| formula | symmetry | system | functional | remark | smallest-magnitude principal value of the ¹⁷O hyperfine tensor [MHz] | principal component of A(¹⁷O) with the second-largest magnitude [MHz] | ¹⁷O A-tensor eigenvalue of largest magnitude [MHz] | core-polarization contribution to the ¹⁷O isotropic hyperfine coupling constant [MHz] |
|---|---|---|---|---|---|---|---|---|
| HZO (HfZrO4) | Pc | substitutional W impurity at the Hf site paired with a substitutional Al impurity at the Zr site, polar orthorhombic phase, Hf and Zr in alternate (001) planes, charge +2, spin 1/2, about C1 symmetry, nucleus: O with 1 Al at 1.93 Å, 1 Hf at 2.28 Å and 1 Zr at 2.53 Å, with the most spin | HSE06 hybrid DFT | - | 67.8 | 68.4 | -283 | 101 |
| hafnium oxide (HfO2) | Pca21 | vacant O site paired with a substitutional Si impurity at the Hf site, charge +1, spin 1/2, on the O site with 4 Hf at a mean 2.18 Å, about C1 symmetry, nucleus: O with 3 Hf at 2.04 to 2.14 Å, 5.08 Å from the atom with the most spin | HSE06 hybrid DFT | the electron may be partly the host's own | -7.79 | -7.83 | -12.9 | 1.13 |